| Formula | System | Theory | Wiberg index of the bond between palladium and the ligand's endocyclic nitrogen | Lowest Pd–O(H2O) WBI | Highest Wiberg bond index (WBI) between Pd and a coordinated water molecule |
|---|---|---|---|---|---|
| [Pd(C3H4N2)(H2O)3]²⁺ complex in water | square planar, singlet, ligand bound by 1 ring N, protonated at ring N; ligand, in any protonation state: imidazole | ωB97M-V/SMD//B3LYP-D4 with no outer waters | 0.50 | 0.26 | 0.32 |